Formula; Symmetry; Method; Longitudinal e_max [C m⁻²]; Magnitude of the hydrostatic piezoelectric coefficient d_h [pC/N]; Maximum thickness-mode electromechanical coupling coefficient k_t² [%]; max. e31,f (clamped film) [C m⁻²]; Maximum thin-film energy harvesting figure of merit [GPa]
CaBi2RuO6; C2, monoclinic; r2SCAN and HSE06; 7.89; 109; 57.0; 8.55; 90.2